Task: estimate the DFT-r2SCAN result for Ti17CrAl6 [Amm2].
Answer: formation enthalpy -0.3 eV per atom

Task: estimate the DFT-r2SCAN result for PdBaO2 [R-3].
Answer: formation enthalpy -1.7 eV per atom

Task: estimate the DFT-r2SCAN result for Ca2SiO4 [Fd-3m].
Answer: formation enthalpy -3.1 eV per atom
Experiment gives Ca2SiO4 (β (larnite), P21/c) a formation enthalpy of -2255 kJ/mol (298.15 K).

Q: What does r2SCAN+rVV10 give for Mo2BiO7 [P-1]?
A: The formation enthalpy is -2.0 eV per atom.

Q: What does DFT-r2SCAN give for LaPd3 [P63/mmc]?
A: The formation enthalpy is -0.8 eV per atom.

Q: What does DFT-r2SCAN give for CaLa2IrO6 [C2/c]?
A: The formation enthalpy is -2.7 eV per atom.

Q: What does r2SCAN+rVV10 give for PtAg4Se3 [P-1] (spin-unpolarized)?
A: The formation enthalpy is 0.0 eV per atom.

Q: What does DFT-r2SCAN give for HgBaRbSb [P4/nmm]?
A: The formation enthalpy is -0.8 eV per atom.

Q: What does r2SCAN+rVV10 give for ZnFeAuSe3 [Pca21]?
A: The formation enthalpy is -0.3 eV per atom.

Task: estimate the DFT-r2SCAN result for Pd3Rh4Fe9 [Pm-3m].
Answer: formation enthalpy -0.1 eV per atom

Q: What does r2SCAN+rVV10 give for Mo2Cu2Te5 [R-3]?
A: The formation enthalpy is -0.1 eV per atom.

Q: What does r2SCAN+rVV10 give for HfP [P63/mmc]?
A: The formation enthalpy is -1.4 eV per atom.

Task: estimate the r2SCAN+U result for MoCoNi2O6 [C2/m].
Answer: formation enthalpy -1.4 eV per atom

Q: What does r2SCAN+rVV10 give for Hg2Ag2GeO5 [C2]?
A: The formation enthalpy is -0.8 eV per atom.

Q: What does r2SCAN+rVV10 give for AlZn4AgCu2Ir2 [R-3m]?
A: The formation enthalpy is -0.3 eV per atom.

Q: What does r2SCAN+rVV10 give for VLaP2 [P4/nmm]?
A: The formation enthalpy is -1.1 eV per atom.